LiAlF4 (space group P-43m), (110) surface, 5.9 Å film | GGA-PBEsol | calculated smallest direct gap: 6.914 eV